DFT results

* amorphous TiO2 surface with an OH density of 4.1 nm⁻², reaction O-[C4H12NSi]* + MoCl5 → O-MoCl4* + [C4H12NSi]Cl* at a full inhibitor layer of bis(dimethylamino)dimethylsilane (bound by SiMe2(NMe2)2 + H* → SiC4H12N* + C2H7N; 2.0 per nm²), less one molecule per cell,, 1.46 nm² supercell: HSE06-D3(BJ)//r²SCAN+rVV10 (remark: not checked against measurements; one patch of a glass that a learned potential made) reaction energy to the adsorbed products, relative to the separated reactants -1.21 eV
* hydroxylated monoclinic HfO2(-111) surface (2.3 terminal OH/nm², 2.3 bridging OH/nm²), N atom (bonded to 2 C, and to Hf of the surface) of intact adsorbed pyridine, surface coverage 0.76 nm⁻²: HSE06 ΔSCF on r²SCAN+rVV10 geometries (remark: its lab check passed, but had no case like this) nitrogen 1s ionisation energy referred to the adsorbate-free surface's vacuum level after calibration against a single measured line 405.22 eV
* single interstitial Al atom in a-LaAlO3, for q = +3, averaged over cells with only the lowest-energy site of each counted: r2SCAN meta-GGA (remark: this method missed its lab check; a learned potential made the glass) distance from Al to its nearest neighbor 1.72 Å
* the reaction Ti(N(CH3)2)(Cp)* → Ti(Cp)* + N(CH3)2* on N/Ti-terminated TiN(100): r²SCAN+rVV10//rev-vdW-DF2 (remark: this method puts whole depositions too far uphill) energy change of the surface reaction, each species adsorbed on its own 1.46 eV
* Si–O bond scission in aqueous Si(OSiH3)F2-OSiH3, a molecular model of SiO2, by H2O with the aid of HF, 3 extra explicit H2O, [etchant] = 1 M, associative pathway: LC-ωPBE-D3(BJ)/SMD//B3LYP-D4 (remark: this method missed its lab check) free energy of the pre-reaction complex with respect to the isolated reactants at 25 °C 36.8 kJ/mol, Gibbs free energy of the first transition state (Si-O bond formation) relative to the separated reactants at 25 °C 52.0 kJ/mol, relative Gibbs energy of intermediate 1 (adduct, 25 °C, separated reactants = 0) 40.9 kJ/mol, free energy of the second transition state (2 hydrogen transfers) with respect to the isolated reactants at 25 °C 58.0 kJ/mol, Gibbs free energy of the second intermediate (adduct) relative to the separated reactants at 25 °C 43.5 kJ/mol, relative Gibbs energy of intermediate 3 (adduct, 25 °C, separated reactants = 0) 58.4 kJ/mol
* O-covered Mo(110) (0.50 ML, threefold sites, 2×1): RPBE on r²SCAN+rVV10 geometries work function 4.90 eV
* clean Cu(111), one impact of a neutral 5 eV O atom, incident perpendicular to a 0 K slab, targeted 0.1 Å from the uppermost Cu atom, undeflected path passing 0.10 Å from a top Cu atom and 1.36 Å from one 2.1 Å below the top, at the instant of peak force on the projectile: r2SCAN meta-GGA (remark: not checked against measurements; one trajectory, not a mean) P.E. w.r.t. the resting slab and a non-interacting projectile 3.84 eV
* gas-phase dissociative electron attachment e⁻ + NbO(OMe)2 → Nb(OMe)2 + O⁻: PBE0-D3(BJ)//ωB97X-D3(BJ) (remark: not checked against measurements) thermochemical threshold Eth(0 K) 5.60 eV
* amorphous Al2O3 with a surface fluorine density of 7.2 nm⁻², C atom (bonded to 3 H and N; one of 2 alike) of intact adsorbed SiMe3(NMe2), surface coverage 0.90 nm⁻²: PBEsol ΔSCF on r²SCAN+rVV10 geometries (remark: its lab check passed, but had no case like this; one small patch, and a learned potential made the glass; the surface is metastable, as it has a lower form; a bond of the surface opens) carbon 1s ionisation energy referred to the adsorbate-free surface's vacuum level after calibration against a single measured line 292.00 eV
* *CHCHNH → *CHCHN + *H on the Al/Ni-terminated NiAl(110) facet: rev-vdW-DF2 (remark: this method missed its lab check) activation barrier relative to the adsorbed reactant 1.32 eV
* aqueous [Co(OH)2(H2O)4]⁺, octahedral, singlet: ωB97M-V/SMD//B3LYP-D4 with 12 explicit outer waters avg. total IAO charge on outer H₂O 0.24 e
* reaction Ru(chd)(CO)* → Ru(chd)* + CO* on Ru(0001), chd: 1,3-cyclohexadiene: rev-vdW-DF2 dTS(Ru-C), breaking bond 2.62 Å, transition-state imaginary-mode wavenumber with immobile slab atoms, sign dropped 63 cm⁻¹, net Bader charge on the adsorbate in the activated complex -0.16 e, change in forward activation energy on including zero-point energy 0.08 eV
* near-interfacial V_O defect with one N atom added, a-HfO2 on a-In3GaZn2O8, in the amorphous HfO2, 0.1 Å away from interface 1: HSE06 hybrid DFT (remark: one site in one model; a metastable level; includes a wider rearrangement of the stack; this method missed its lab check) Fermi level above the amorphous In3GaZn2O8 VBM at which charge states +4 and +3 have equal formation energy 1.75 eV, Fermi level above the amorphous In3GaZn2O8 VBM at which charge states +3 and +2 have equal formation energy 1.93 eV
* Al,Ta-codoped polar orthorhombic HfO2 (Pca2₁) with 3.12% Al and 3.12% Ta on the cation sites, cell and ions relaxed to zero stress, single Hf30AlTaO64 SQS cell, single-domain state, 1 along the long axis, 3 along P measured from the fluorite phase: r²SCAN+rVV10 electronic (clamped-ion) part of the piezoelectric coefficient e33 0.61 C/m², e33^int -2.09 C/m², unrelaxed-ion elastic constant C33 460 GPa
* Lu-substituted Al0.67Sc0.33N in the zinc blende structure, with a Lu cation site fraction of 8.33%, unstressed, disorder represented by a single Al28Sc16Lu4N48 quasirandom cell: DFT (PBEsol) (remark: not checked against measurements) total energy relative to the wurtzite structure 125.2 meV per formula unit
* monoclinic ZrO2 (P2_1/c), N_O, charge +4, at a 3-fold site of O, C1 symmetry, local vibrational mode: the highest of 2: HSE06 at r²SCAN's lattice (remark: its lab check passed, but had no case like this) vibrational frequency in the harmonic approximation 1190 cm⁻¹